Relaxed structures from a DFT study of the reaction Si3H8* → SiH3SiH2SiH2* + H* on Si-terminated PtSi(011) (axes b < a < c) precovered with 3.8 CH2CHCH2 per nm²

They can include metastable forms and reference structures, such as a clean host or a free molecule. Learned potentials proposed many of the starting structures, and made any amorphous part.

A slab (C18H30Pt48Si48), relaxed in rev-vdW-DF2 with the first 48 atoms held:
144
Lattice="13.2958 0 0 -5.9615 11.8844 0 0 0 27.5" pbc="T T F"
Si 6.135 1.099 6
Si 12.101 1.52 6
Si 1.321 4.07 6
Si 7.286 4.491 6
Si -3.494 7.041 6
Si 2.472 7.462 6
Si 4.988 10.012 6
Si -2.342 10.433 6
Pt 3.877 0.831 6.859
Pt 8.06 2.352 6.859
Pt -0.938 3.802 6.859
Pt 3.245 5.323 6.859
Pt 7.544 6.773 6.859
Pt -1.569 8.294 6.859
Pt 2.729 9.744 6.859
Pt 6.912 11.265 6.859
Pt 10.164 0.376 7.21
Pt 1.167 1.826 7.21
Pt 5.35 3.347 7.21
Pt 9.648 4.797 7.21
Pt 0.535 6.318 7.21
Pt 4.834 7.768 7.21
Pt -4.279 9.289 7.21
Pt 0.019 10.739 7.21
Si 7.906 0.108 8.069
Si 10.422 2.658 8.069
Si 3.091 3.079 8.069
Si 5.607 5.629 8.069
Si -1.723 6.051 8.069
Si 0.793 8.601 8.069
Si 6.758 9.022 8.069
Si -4.021 11.572 8.069
Si 4.608 0.151 9.099
Si 7.124 2.701 9.099
Si -0.206 3.122 9.099
Si 2.31 5.672 9.099
Si 8.275 6.093 9.099
Si -2.505 8.643 9.099
Si 3.461 9.065 9.099
Si 5.977 11.615 9.099
Pt 0.567 0.984 9.958
Pt 4.866 2.433 9.958
Pt 9.049 3.955 9.958
Pt 0.051 5.405 9.958
Pt 4.234 6.926 9.958
Pt 8.533 8.376 9.958
Pt -0.58 9.897 9.958
Pt 3.719 11.347 9.958
Pt 2.122 3.432 10.247
Pt 6.936 0.465 10.278
Pt 11.179 1.954 10.255
Pt 6.364 4.933 10.259
Pt -2.69 6.407 10.253
Pt 1.55 7.905 10.253
Pt 5.789 9.382 10.279
Pt -3.262 10.869 10.255
Si 2.872 1.28 11.085
Si 8.939 1.637 11.081
Si -1.947 4.255 11.088
Si 4.108 4.622 11.082
Si 6.518 7.239 11.084
Si -0.707 7.601 11.093
Si 1.703 10.208 11.082
Si 7.791 10.555 11.085
Si -0.454 1.171 12.298
Si 5.536 1.587 12.277
Si 8.04 4.129 12.288
Si 0.709 4.573 12.274
Si 3.252 7.11 12.293
Si 9.174 7.57 12.29
Si -1.577 10.09 12.312
Si 4.376 10.528 12.294
Pt 10.517 0.961 13.043
Pt 1.545 2.355 12.975
Pt 5.712 3.911 13.009
Pt 10.012 5.335 12.99
Pt 0.896 6.9 12.988
Pt -3.925 9.891 13.035
Pt 5.212 8.315 13.103
Pt 2.449 9.301 13.149
Pt 0.401 11.271 13.103
Pt 3.597 0.399 13.205
Pt 7.823 1.841 13.171
Pt -1.231 3.369 13.198
Pt 2.99 4.813 13.205
Pt 7.248 6.33 13.156
Pt -1.845 7.791 13.213
Pt 6.667 10.771 13.172
Si 1.3 0.15 14.107
Si 3.843 2.69 14.085
Si 9.776 3.115 14.106
Si -0.977 5.667 14.075
Si 4.994 6.048 14.096
Si 7.49 8.648 14.115
Si 0.189 9.015 14.097
Si 2.673 11.6 14.133
C 3.18 4.692 15.527
C -1.617 7.667 15.534
H 2.136 4.863 15.815
C 4.127 5.848 15.798
H -2.657 7.845 15.823
C -0.663 8.814 15.799
H 12.188 1.125 15.877
C 3.694 3.301 15.878
C -1.116 6.271 15.875
C 0.946 0.355 15.984
C 9.469 3.253 15.994
H 7.282 3.508 15.992
H 3.565 6.781 15.972
H 8.27 7.339 16.034
C 7.876 8.369 15.977
H 3.91 9.342 15.965
H -1.209 9.753 15.989
C 3.077 11.374 16
H 4.056 11.867 16.136
C -0.122 1.34 16.307
H 9.469 2.205 16.343
H 8.68 9.061 16.28
H -5.315 11.231 16.316
H 2.946 2.71 16.425
H 4.641 3.303 16.439
H 10.35 3.747 16.438
C 8.208 3.937 16.397
H -1.874 5.686 16.419
H -0.171 6.261 16.438
H 1.901 0.609 16.476
C 3.153 9.959 16.462
H 8.284 0.059 16.572
H 4.812 5.672 16.646
H 5.812 7.888 16.574
H 0.045 8.63 16.623
C 6.664 8.529 16.83
C 0.034 2.45 17.038
H -0.8 3.129 17.223
C 8.14 5.018 17.181
H 7.185 5.476 17.444
C 2.392 9.422 17.423
H 0.994 2.717 17.488
H 9.038 5.479 17.602
H 2.504 8.377 17.722
C 6.528 9.395 17.84
H 1.639 10.011 17.953
H 7.345 10.054 18.147
H 5.595 9.472 18.398
